Computed values

bare a-HfO2, reaction [C2H6N]* + Ru(tmm)(CO)3 → [C2H6N]Ru(tmm)(CO)2* + CO (Ru(tmm)(CO)3 = tricarbonyl(trimethylenemethane)ruthenium) at a full inhibitor layer of (dimethylamino)trimethylsilane (bound by SiMe3(NMe2) → SiC3H9* + C2H6N*; 0.8 per nm²), 1.19 nm² supercell, gas pressure 10 Pa by transition-state theory on rev-vdW-DF2//r2SCAN+rVV10 (remark: not checked against measurements; an unconfirmed saddle; one patch of a glass that a learned potential made; with estimated vibrations) => log10 of the rate constant of the reaction from the adsorbed state in s⁻¹ (250 °C) -9.8
clean (111) facet of Cu, reaction C4H7O2* + H2O → nPrCOOH + OH* at a full inhibitor layer of butanoic acid (bound by nPrCOOH → C4H7O2* + ½ H2; 6.1 per nm²), 1.48 nm² supercell, gas pressure 10 Pa by transition-state theory on r2SCAN+rVV10 (remark: this method missed its lab check on layers' densities and losses; a higher saddle may lie on the way; a lower path may exist; may be too slow, as its settled product isn't used) => log10 of the reverse rate constant in s⁻¹ (250 °C) 8.8, log10 of the reaction probability per collision (250 °C) -7.8
Si(110) slab with one H adsorbed on each Si atom of the top layer, methoxo(methyl)bis(methylcyclopentadienyl)hafnium adsorbed, 1.25 nm² supercell by transition-state theory on ωB97M-V//r2SCAN+rVV10 (remark: not checked against measurements) => log10 of the rate constant of molecular desorption in s⁻¹ (150 °C) 10.8, log10 of the rate constant of molecular desorption in s⁻¹ (250 °C) 12.3
clean (0001) facet of Ru, reaction Ir(acac)3 → Ir(acac)2* + acac* (Ir(acac)3 = tris(acetylacetonato)iridium), 1.57 nm² supercell, gas pressure 10 Pa by transition-state theory on optB88-vdW//r2SCAN+rVV10 (remark: r2SCAN+rVV10 missed its lab check on sticking probabilities; crowded by its periodic images; the adsorbed molecule has a nearly broken bond; the product can fall back, so it assumes a further step that takes 1 s; with estimated vibrations) => log10 of the net rate per site in s⁻¹, ignoring competing reactions (150 °C) -1.4, log10 of the net rate per site in s⁻¹, ignoring competing reactions (250 °C) 0.6, log10 of the net rate per site in s⁻¹, ignoring competing reactions (350 °C) 0.6, log10 of the net rate per site in s⁻¹, ignoring competing reactions (450 °C) 0.5
clean (110) facet of W, reaction MoCl5 → MoCl4* + Cl* at a full inhibitor layer of octylphosphonic acid (bound by OctPO3H2 → PC8H18O3* + ½ H2; 5.4 per nm²), less one molecule per cell,, 1.48 nm² supercell, gas pressure 10 Pa by transition-state theory on optB88-vdW//r2SCAN+rVV10 (remark: not checked against measurements; an inhibitor lifts off the surface, over an unknown barrier; from a constrained structure, not a true saddle; includes a rearrangement of the surface; other bonds change too; the inhibitors move aside, over an unknown barrier; the reference layer relaxed to a lower form; the top may be a constrained point on the way into the layer; the top may be too high; with estimated vibrations) => log10 of the reverse rate constant in s⁻¹ (400 °C) -8.5, log10 of the reaction probability per collision (400 °C) -5.2
amorphous Al2O3 with 7.2 OH per 100 Å² of surface, reaction [C8H11O2Si]* + Mo(CO)6 → [C8H11O2Si]Mo(CO)5* + CO at a full inhibitor layer of trimethoxy(phenyl)silane (bound by SiPh(OMe)3 + H* → SiC8H11O2* + CH4O; 1.8 per nm²), 1.11 nm² supercell by HSE06-D3(BJ)//r2SCAN+rVV10 (remark: not checked against measurements; one patch of a glass that a learned potential made; the slab has a lower form) => transition-state energy (relative to the separated reactants) 0.78 eV, activation barrier (from the adsorbed state) 1.40 eV, reaction energy (from the separated reactants to the adsorbed products) 0.25 eV, reaction energy (from the separated reactants to the separated products) 0.38 eV
TiN(100) (clean surface), reaction Y(MeCp)3 → C18H20Y* + H* (by C-H scission, on the surface's metal atoms; Y(MeCp)3 = tris(methylcyclopentadienyl)yttrium) at a full inhibitor layer of aniline (bound by aniline → C6H6N* + ½ H2; 4.5 per nm²), 1.78 nm² supercell by rev-vdW-DF2//r2SCAN+rVV10 (remark: not checked against measurements; a product has no bond to the surface, and might desorb; other bonds change too) => reaction energy (from the separated reactants to the adsorbed products) 1.30 eV
β-Si3N4(0001) with 6.0 Si-H/nm² and 6.0 NH/nm², reaction Si-H* + HfCp(NMe2)3 → Si-NMe2* + HfH(C5H5)(NMe2)2 (HfCp(NMe2)3 = (cyclopentadienyl)tris(dimethylamido)hafnium), 1.50 nm² supercell, gas pressure 10 Pa by transition-state theory on optB88-vdW//r2SCAN+rVV10 (remark: r2SCAN+rVV10 missed its lab check on sticking probabilities; with estimated vibrations) => log10 of the net rate per site in s⁻¹, ignoring competing reactions (150 °C) -16.7, log10 of the net rate per site in s⁻¹, ignoring competing reactions (250 °C) -14.7, log10 of the net rate per site in s⁻¹, ignoring competing reactions (350 °C) -13.2, log10 of the net rate per site in s⁻¹, ignoring competing reactions (450 °C) -12.2
clean (0001) facet of Co, reaction [C4H7O]* + Hf(NMe2)4 → NMe2* + [C4H7O]Hf(NMe2)3* (Hf(NMe2)4 = tetrakis(dimethylamido)hafnium) at a full inhibitor layer of butanal (bound by butanal → C4H7O* + ½ H2; 6.1 per nm²), 1.47 nm² supercell by optB88-vdW//r2SCAN+rVV10 (remark: not checked against measurements; from a constrained structure, not a true saddle) => transition-state energy (relative to the separated reactants) 6.28 eV, activation barrier (from the adsorbed state) 7.06 eV
bare Mo(110), reaction Ta(NtBu)(NMe2)3 → Ta(NtBu)(NMe2)2* + NMe2* (Ta(NtBu)(NMe2)3 = (tert-butylimido)tris(dimethylamido)tantalum) at a full inhibitor layer of (dimethylamino)trimethylsilane (bound by SiMe3(NMe2) → SiC5H14N* + ½ H2; 2.0 per nm²), less one molecule per cell,, 1.54 nm² cell by r2SCAN+rVV10 (remark: not checked against measurements) => transition-state energy (relative to the separated reactants) -1.81 eV, activation barrier (from the adsorbed state) 0.82 eV, shift of the transition-state energy by the inhibitor (inhibited less uninhibited surface, each at its best site) 2.08 eV, reaction energy (from the separated reactants to the adsorbed products) -2.38 eV
bare TaN(100) (cubic, distorted), HfCl4 adsorbed on a full inhibitor layer of bis(dimethylamino)dimethylsilane (bound by SiMe2(NMe2)2 → SiC4H12N* + C2H6N*; 1.3 per nm²), 1.54 nm² supercell by transition-state theory on r2SCAN+rVV10 (remark: not checked against measurements; its electronic state is in doubt; the ideal slab's distortion is peculiar to this cell; with estimated vibrations) => Arrhenius activation energy of molecular desorption (250 °C) 1.70 eV, log10 of the prefactor of molecular desorption in s⁻¹ (250 °C) 18.0, log10 of the rate constant of molecular desorption in s⁻¹ (150 °C) -2.3, log10 of the rate constant of molecular desorption in s⁻¹ (250 °C) 1.6, log10 of the rate constant of molecular desorption in s⁻¹ (350 °C) 4.2
methyl-functionalized amorphous SiO2 (model of SiOCH) with 2.8 Si-CH3/nm² and 1.4 OH/nm², reaction O-[C3H9Si]* + SiH(NMe2)3 → O-SiH(NMe2)2* + [C3H9Si]NMe2 (SiH(NMe2)3 = tris(dimethylamino)silane) at a full inhibitor layer of (dimethylamino)trimethylsilane (bound by SiMe3(NMe2) + H* → SiC3H9* + C2H7N; 0.7 per nm²), 1.45 nm² supercell by HSE06-D3(BJ)//r2SCAN+rVV10 (remark: not checked against measurements; one patch of a glass that a learned potential made; the slab may have a lower form) => reaction energy (from the separated reactants to the adsorbed products) -0.45 eV, reaction energy (from the separated reactants to the separated products) -0.10 eV
amorphous MoO3 with 4.1 × 10¹⁴ OH/cm² (model of Mo native oxide), reaction Mo(C6H6)2 → C12H11Mo* + H* (by C-H scission, and then H2O leaves to the gas, taking the surface's OH with it), 1.46 nm² supercell by HSE06-D3(BJ)//r2SCAN+rVV10 (remark: r2SCAN+rVV10 missed its lab check on barriers; a higher saddle may lie on the way; a lower path may exist; a structure isn't fully relaxed; its electronic state is in doubt; one patch of a glass that a learned potential made; other bonds change too; the path was followed in a higher electronic state) => activation barrier (from the adsorbed state) 0.60 eV, transition-state energy (relative to the separated reactants) -1.64 eV